Simulation summary

At the DFT-r2SCAN level, Ag$_{3}$RhLa$_{4}$ (space group P4/mmm, #123) shows an unscreened Drude ħω_p of 3.99 eV, a minimum Drude plasma frequency over polarization directions of 3.85 eV, an energy of the lowest plasmon mode of 10.82 eV, a solar absorptance at zero transmittance of 42 %, a visible light transmittance of a 10 nm film of 29 % and a width of the hyperbolic region of 0.00 eV.

At the DFT-r2SCAN level, AgRh$_{2}$La$_{2}$ (space group Immm, #71) shows an unscreened Drude ħω_p of 3.69 eV, a minimum Drude plasma frequency over polarization directions of 3.32 eV, an energy of the lowest plasmon mode of 10.57 eV, a solar absorptance at zero transmittance of 47 %, a visible light transmittance of a 10 nm film of 26 % and a width of the hyperbolic region of 0.00 eV.

According to DFT-r2SCAN, NiSc$_{2}$As$_{2}$ (space group P6$_{3}$/mmc, #194) has an unscreened Drude ħω_p of 2.11 eV, a minimum Drude plasma frequency over polarization directions of 1.75 eV, an energy of the lowest plasmon mode of 17.63 eV, a solar absorptance at zero transmittance of 54 %, a visible light transmittance of a 10 nm film of 29 % and a width of the hyperbolic region of 0.06 eV.

According to DFT-r2SCAN, AlNi$_{2}$Mg$_{3}$La$_{2}$ (space group Cm, #8) has an unscreened Drude ħω_p of 2.62 eV, a minimum Drude plasma frequency over polarization directions of 1.97 eV, an energy of the lowest plasmon mode of 12.05 eV, a LSPR quality factor −ε′/ε″ (λ = 633 nm) of 0.08, a solar absorptance at zero transmittance of 40 % and a visible light transmittance of a 10 nm film of 19 %.

According to DFT-r2SCAN, Sn$_{2}$Ga$_{2}$Sr (space group I4/mmm, #139) has an unscreened Drude ħω_p of 6.63 eV, a minimum Drude plasma frequency over polarization directions of 2.52 eV, an energy of the lowest plasmon mode of 12.51 eV, a solar absorptance at zero transmittance of 35 %, a visible light transmittance of a 10 nm film of 16 % and a width of the hyperbolic region of 0.65 eV.

At the DFT-r2SCAN level, CuIrSr (space group Imma, #74) shows an unscreened Drude ħω_p of 3.86 eV, a minimum Drude plasma frequency over polarization directions of 2.82 eV, an energy of the lowest plasmon mode of 12.14 eV, a LSPR quality factor −ε′/ε″ (λ = 633 nm) of 0.09, a solar absorptance at zero transmittance of 43 % and a visible light transmittance of a 10 nm film of 25 %.

According to DFT-r2SCAN, Ga$_{2}$Ag$_{3}$La (space group C2/m, #12) has an unscreened Drude ħω_p of 3.98 eV, a minimum Drude plasma frequency over polarization directions of 3.40 eV, an energy of the lowest plasmon mode of 10.96 eV, a LSPR quality factor −ε′/ε″ (λ = 633 nm) of 0.48, a solar absorptance at zero transmittance of 35 % and a visible light transmittance of a 10 nm film of 32 %.

At the DFT-r2SCAN level, Bi$_{2}$Pd$_{4}$Ba (space group I4/mcm, #140) shows an unscreened Drude ħω_p of 4.25 eV, a minimum Drude plasma frequency over polarization directions of 3.69 eV, an energy of the lowest plasmon mode of 10.13 eV, a solar absorptance at zero transmittance of 47 %, a visible light transmittance of a 10 nm film of 36 % and a width of the hyperbolic region of 0.00 eV.

At the DFT-r2SCAN level, Mg$_{5}$La (space group P6/mmm, #191) shows an unscreened Drude ħω_p of 3.49 eV, a minimum Drude plasma frequency over polarization directions of 3.10 eV, an energy of the lowest plasmon mode of 10.36 eV, a LSPR quality factor −ε′/ε″ (λ = 633 nm) of 0.79, a solar absorptance at zero transmittance of 33 % and a visible light transmittance of a 10 nm film of 27 %.

According to DFT-r2SCAN, Fe$_{4}$YB (space group P6/mmm, #191) has an unscreened Drude ħω_p of 3.33 eV, a minimum Drude plasma frequency over polarization directions of 2.65 eV, an energy of the lowest plasmon mode of 8.97 eV, a LSPR quality factor −ε′/ε″ (λ = 633 nm) of 0.14, a solar absorptance at zero transmittance of 41 % and a visible light transmittance of a 10 nm film of 23 %.

According to DFT-r2SCAN, B2 ZnMn (space group Pm$\bar{3}$m, #221) has an unscreened Drude ħω_p of 4.20 eV, an energy of the lowest plasmon mode of 14.04 eV, a LSPR quality factor −ε′/ε″ (λ = 633 nm) of 0.31, a solar absorptance at zero transmittance of 49 %, a visible light transmittance of a 10 nm film of 42 % and an average interband dielectric loss factor ε″ over the 800–2500 nm band of 17.

According to DFT-r2SCAN, Ca$_{6}$As$_{3}$O$_{2}$ (space group I4/mmm, #139) has an unscreened Drude ħω_p of 1.93 eV, a minimum Drude plasma frequency over polarization directions of 1.57 eV, an energy of the lowest plasmon mode of 1.17 eV, a width of the transparency window above the plasmon of 1.31 eV, a solar absorptance at zero transmittance of 76 % and a visible light transmittance of a 10 nm film of 91 %.